Calculated properties

r2SCAN predicts that ordered In0.5Ga0.5N (Pna21, no. 33) has a volume per atom of 13 Å3/atom.
r2SCAN predicts that MnFeSi5 (Cmmm, no. 65) has an E_form of -0.2 eV atom⁻¹.